DFT results

HSE06 with spin-orbit coupling where it matters, over all directions gives rhombohedral thallium scandium selenide (TlScSe2) in R-3m a mean electron mass of 0.86 m_e. r2SCAN, without spin-orbit coupling, over all directions predicts that SrBr2 in Pbca has a mean electron mass of 0.33 m_e. HSE06 with spin-orbit coupling where it matters, over all directions gives orthorhombic zinc germanium nitride a mean electron mass of 0.23 m_e. HSE06 with spin-orbit coupling where it matters, over all directions gives hexagonal ScIn5Se3S6 in P6_3cm (carriers: electrons) a mean electron mass of 0.45 m_e. r2SCAN, without spin-orbit coupling, over all directions predicts that Sr2MgTeO6 in I4/m has a mean electron mass of 0.45 m_e. r2SCAN+rVV10, without spin-orbit coupling, over all directions predicts that Ba4Pt3Si16P4 in P-43n has a mean electron mass of 0.91 m_e. HSE06 with spin-orbit coupling where it matters predicts that monoclinic BiHgSbS4 in C2/m has a mean electron mass of 0.41 m_e. HSE06 with spin-orbit coupling where it matters, over all directions predicts that hexagonal beryllium telluride in P6_3mc has a mean electron mass of 0.44 m_e. HSE06 with spin-orbit coupling where it matters, over all directions predicts that tetragonal manganese aluminum silicide (MnAlSi) in P4/nmm has a mean electron mass of 1.52 m_e. HSE06 with spin-orbit coupling where it matters, over all directions gives HgGa2Si6Se2 in R-3m (carriers: electrons) a mean electron mass of 0.33 m_e. HSE06 with spin-orbit coupling where it matters, over all directions predicts that hexagonal GaAlSi4As2 in P6_3mc has a mean electron mass of 0.35 m_e. HSE06 with spin-orbit coupling where it matters, over all directions predicts that tetragonal ZnGa2GeN4 in I-4 has a mean electron mass of 0.21 m_e. r2SCAN, without spin-orbit coupling, over all directions predicts that tetragonal Ag2HgGeS4 in I-42m has a mean electron mass of 0.13 m_e. HSE06 with spin-orbit coupling where it matters gives tetragonal thallium aluminum selenide (TlAlSe2) in I4/mcm (carriers: both) a mean electron mass of 0.29 m_e. HSE06 with spin-orbit coupling where it matters, over all directions predicts that rhombohedral InGeSe in R-3m has a mean electron mass of 0.08 m_e. HSE06 with spin-orbit coupling where it matters, over all directions predicts that NaLi2In3Se3S3 in Cm has a mean electron mass of 0.40 m_e.